DFT results

crystal & space group & functional & directionally averaged hole effective mass (harmonic mean) [m0] \\
\hline
AlB3N4 & Amm2, no. 38 & r²SCAN & 1.140 \\